First-principles data

bare Ru(0001), N atom (bonded to 2 C and Ti) of intact adsorbed Ti(NMe2)4, coverage 0.99 per nm² | PBEsol ΔSCF on r2SCAN+rVV10 geometries (remark: not checked against measurements; the hole is probably overscreened in this small cell; a charge-transfer final state, so the main line may lie higher) | N 1s BE shift vs. N bonded to 2 C and Ti in Ti(NMe2)4(g) (adsorbate-free surface WF added): 0.09 eV
SiO2(101) (α-cristobalite, 4.9 single silanols/nm²), band of the umbrella of CH3 bonded to C (6 modes per cell) at the reacting site after the step O-H* + Mo(NtBu)2(NMe2)2 → O-Mo(NtBu)2(NMe2)* + HNMe2, 1.6 nm² cell | rev-vdW-DF2 (remark: not checked against measurements; the product may have lower forms) | per-cell infrared absorption intensity for light polarized normal to the surface: 12 km/mol
amorphous multicomponent oxide with In, Ga and Zn cations in a mole ratio of 2:1:2, Zn atom (neighbours O at 1.94, 1.99 and 2.05 Å; H at 1.59 Å; nearest metal Zn at 3.02 Å; 1.59 Å from the defect) at interstitial H (charge -1; as H on metal; nearest metals Zn at 1.6 Å, Zn at 1.7 Å, Ga at 2.8 Å, Zn at 3.3 Å and Ga at 3.3 Å) | LAK on r2SCAN geometries (remark: such values missed their lab check; a learned potential made the glass; usually not the lowest form at this charge) | QCC C_Q for Zn-67: 19.3 MHz | quadrupolar asymmetry parameter η_Q: 0.63
amorphous multicomponent oxide with In, Ga and Zn cations in a mole ratio of 2:2:1, O atom (of a hydroxyl; neighbours Ga at 1.86 Å (which has 4 O), In at 2.31 Å (6 O), Zn at 2.39 Å (5 O); H at 0.973 Å; 0.97 Å from the defect) at interstitial H (charge +1; as a hydroxyl; nearest metals Ga at 2.4 Å, In at 2.5 Å, Zn at 2.8 Å, Ga at 2.9 Å and In at 3.4 Å) | r2SCAN meta-GGA (remark: such values missed their lab check; a learned potential made the glass) | C_Q(¹⁷O): -6.03 MHz | quadrupolar asymmetry parameter η_Q: 0.83
loss of one F atom from adsorbed SiHF to the surface, forming SiH* and F*, on Si-terminated NbSi2(10-12) | optB88-vdW//rev-vdW-DF2 (remark: the same calculation in rev-vdW-DF2 missed its lab check; the surface itself rearranges) | forward barrier E_a,fwd, referenced to the adsorbed reactant: 0.67 eV
bare amorphous InGaZnO4, surface Zn atom (bonded to 3 O, and to Cl of the adsorbate; 1.6 Å below the adsorbate-free surface's top heavy atom) beside intact adsorbed TaCl5, coverage 0.86 per nm² | r2SCAN ΔSCF on r2SCAN+rVV10 geometries (remark: its lab check passed, but had no case like this; one small patch, and a learned potential made the glass; partly dissociated, with a bond stretched by over 18%; a bond of the surface opens) | Zn 2p3/2 BE shift from the substrate signal: 0.22 eV | initial-state component of the Zn 2p3/2 binding energy shift with respect to the substrate line: 0.20 eV | relaxation contribution to the Zn 2p3/2 chemical shift with respect to the substrate peak: 0.02 eV
gas-phase reaction Al(CH2CHCH2)I2 → AlHI2 + CH2CCH2 | rev-vdW-DF2//PBE0-D3(BJ) (remark: not checked against measurements) | enthalpy of reaction at 298 K: 153.7 kJ mol⁻¹
the reaction SiI3* → SiI2* + I* on Ni-terminated δ-Ni2Si(100) (axes b < a < c) | rev-vdW-DF2 (remark: this method missed its lab check; no saddle was found on the path) | energy of the highest point on the proposed path relative to the adsorbed reactant: 0.00 eV
amorphous indium-gallium oxide (3:1 In:Ga), O atom (bonded to 3 In and 1 Ga; to 2 In and 1 Ga without the defect; 3.60 Å from the defect) at an O vacancy holding one H (charge -1; as H on metal; the missing O was bonded to 4 In; nearest metals Ga at 1.6 Å, In at 2.2 Å, In at 2.3 Å, In at 2.6 Å and In at 3.7 Å) | HSE06 on r2SCAN geometries (remark: such values missed their lab check; a learned potential made the glass; it may ionize in a larger cell; metals trap two of the electrons, and in HSE06 such forms are almost never as stable as charge +1) | C_Q(¹⁷O): -2.49 MHz
amorphous Si3N4 with 4.3×10¹⁴ cm⁻² NH2 and 4.3×10¹⁴ cm⁻² NH, reaction N-H* + MoO2Cl2 → N-MoO2Cl* + HCl at a full inhibitor layer of butylamine (bound by BuNH2 → C4H11N*; 1.7 per nm²), 1.16 nm² cell, gas at 10 Pa | transition-state theory on HSE06-D3(BJ)//r2SCAN+rVV10 (remark: not checked against measurements; an unconfirmed saddle; its edge-sharing tetrahedra may be unusually reactive; one patch of a glass that a learned potential made; the separated products may be too high; the slab has a lower form; with estimated vibrations) | log10 of the net rate per site in s⁻¹ at 250 °C, ignoring competing reactions: 1.1 | log10 of the net rate per site in s⁻¹ at 400 °C, ignoring competing reactions: 3.8 | log10 of the net rate per site in s⁻¹ at 550 °C, ignoring competing reactions: 4.0
HF attack on a ScF2(H2O)-OSc(OH)2(H2O) cluster representing Sc2O3 with Sc–O bond rupture in aqueous medium, 3 further explicit waters, etchant at 1 mol/L, a path on which the metal first binds the new group | B3LYP-D4/C-PCM (remark: this method missed its lab check; rough, as its top isn't a saddle; the metal has fewer neighbors than in many solids, so may react far more easily than its film; the metal may hold too few waters; ωB97M-V's barriers on metals are below measured ones; forms with a further bridge, which can be much lower, were left out) | Gibbs free energy increase at 25 °C between the two points that define the ωB97M-V barrier: 37.4 kJ mol⁻¹
Al7InN8 (space group Cm), cadmium at the aluminum position (Cd_Al), an ordered alloy, on the 2a site with 4 N neighbours at a mean 1.91 Å | DD-RSH-CAM | shortest Cd–N bond length, q = +1: 2.10 angstrom | Cd dopant offset from the lattice site at q = +1: 0.13 angstrom | shortest Cd–N bond length, q = 0: 2.15 angstrom | Cd dopant offset from the lattice site at q = 0: 0.09 angstrom | shortest Cd–N bond length, q = -1: 2.18 angstrom | Cd dopant offset from the lattice site at q = -1: 0.03 angstrom
amorphous Ga-Zn oxide (Ga:Zn = 5:1), O atom (bonded to 2 Ga and 1 Zn at 1.82 to 1.96 Å), defect-free, quenched sample 1 | HSE06 on r2SCAN geometries (remark: such values missed their lab check; a learned potential made the glass) | C_Q(¹⁷O): 4.71 MHz
a-HfO2 with an OH site density of 6.7 sites/nm², reaction [C6H5S]* + Hf(NMe2)4 → NMe2* + [C6H5S]Hf(NMe2)3 (Hf(NMe2)4 = tetrakis(dimethylamido)hafnium) at a full inhibitor layer of benzenethiol (bound by PhSH + OH* → C6H5S* + H2O; 4.2 per nm²), 1.19 nm² cell, gas at 10 Pa | transition-state theory on HSE06-D3(BJ)//r2SCAN+rVV10 (remark: not checked against measurements; from a constrained structure, not a true saddle; one patch of a glass that a learned potential made; with estimated vibrations) | log10[k(250 °C)/s⁻¹] for the adsorbed precursor state reacting: -17.0
amorphous multicomponent oxide with In, Ga and Zn cations in a mole ratio of 4:1:1, O atom (bonded to 3 In and 1 Ga; 2.57 Å from the defect) at interstitial H (charge +1; as a hydroxyl; nearest metals Zn at 2.3 Å, In at 2.6 Å, Ga at 2.7 Å, In at 2.7 Å and In at 2.9 Å) | r2SCAN meta-GGA (remark: not checked against measurements; a learned potential made the glass; includes a lasting rearrangement of the glass; without the cell's charged background, about 0.2 eV higher per unit of positive charge; with the core hole its sign may differ) | initial-state O 1s core-level shift (CLS) from the mean O binding energy in the defect-free film: 0.73 eV | defect-induced initial-state shift in the O 1s binding energy of the same atom: 0.70 eV
wurtzite ZnO, (0001) film at +2% biaxial strain | DFT (PBEsol) (remark: not checked against measurements) | v_L along c at constant D: 5.99 km/s
Mo(110) (clean surface), C atom (bonded to 2 H and C, and to 3 Mo of the surface) of intact adsorbed C2H4, coverage 0.89 per nm² | RPBE ΔSCF on r2SCAN+rVV10 geometries (remark: at best metastable, as a reacted form is lower) | C 1s binding energy (referenced to the Fermi level, calibrated to one measured line): 284.38 eV
SiH2 on 2×1-reconstructed Si0.5Ge0.5(100) with both atoms of each dimer capped by one H, coverage 0.82 per nm², reacted: its Si on 1 Ge and 1 Si, inserted into a surface bond, and in the surface 1 Ge-Si bond opened | r2SCAN+rVV10 (remark: one random arrangement of the alloy) | summed Bader charge over the original adsorbate atoms: 0.14 e | vacuum level shift upon adsorption: -0.01 eV
wurtzite GaN alloyed with Y at 16.7% of the cation sites, (0001) film at +3% biaxial strain, one quasi-random Ga40Y8N48 cell, lowest unconstrained path found for polarization reversal in 48 formula units | DFT-LDA (remark: not checked against measurements) | energy barrier for polarization reversal: 76.7 meV per formula unit
amorphous multicomponent oxide with In, Ga and Zn cations in a mole ratio of 5:1:6, O atom (neighbours Zn at 2.00 Å (which has 4 O), Zn at 2.19 Å (5 O), In at 2.19 Å (6 O), In at 2.21 Å (6 O)), defect-free, quenched sample 3, 1 eV broadening, energy scale calibrated to ZnO's measured peak | LAK with a full core hole on r2SCAN geometries (remark: not checked against measurements; a learned potential made the glass) | O K-edge absorption intensity at the top of peak 1 of 2 (as a cross section): 0.83 Mb | σ_peak (O K-edge, 2nd of 2 peaks): 1.13 Mb
wurtzite AlN co-doped with B (8.33% of cation sites) and La (8.33% of cation sites), stress-free, one quasi-random Al40B4La4N48 cell, single domain | DFT (PBEsol) (remark: the same calculation in r2SCAN+rVV10 missed its lab check) | piezo coefficient d33: 8.6 pm/V | piezo coefficient d31: -3.8 pm/V | piezo coefficient d15: -5.7 pm/V | thin-film piezoelectric coefficient d33,f along c, substrate-clamped: 5.76 pm/V
substrate-free 1L black phosphorus (phosphorene) with one adsorbed In atom | dielectric-dependent range-separated hybrid r2SCAN | favored charge state with the Fermi energy at the gap centre: 1 e | highest stable charge state: 1 e | lower end of the range of stable charges: 0.00 e
amorphous hydrogenated silicon carbonitride (a-SiCN:H) containing 39 at.% hydrogen (Si36N22C28H54 model), reaction Si-H + H2O → Si-OH + H2 of one molecule with one Si-H bond, at one 1.5 Å bond picked for a low transition state, with the attacked Si bonded to 1 H, 1 N and 2 C, and the leaving H to 1 Si | r2SCAN+rVV10 (remark: barely checked against measurements; the glass is a bond-switching model; probably about 0.2 eV too low, to judge by coupled cluster on molecules) | E(TS) − E(free molecule) − E(empty glass): 1.18 eV | E_act with respect to the molecule's most favorable state next to the bond: 1.65 eV
reactant complex of the gas-phase reaction Ru(tmm)(CO)2 + SiH3NHSiH3 → RuH(N(SiH3)2)(tmm)(CO)2, singlet; second reactant: a molecular model of an imide bridge; surface modeled: silicon nitride; tmm: trimethylenemethane | ωB97X-D3(BJ) | scissile H–N bond distance: 1.01 angstrom | MBO(H–N) for the bond broken during the reaction: 0.90 | distance between the Ru and H atoms that become bonded in the reaction: 4.25 angstrom | MBO of the Ru–H bond that forms in the reaction: 0.00 | distance between the Ru and N atoms that become bonded in the reaction: 3.45 angstrom | MBO of the Ru–N bond that forms in the reaction: 0.00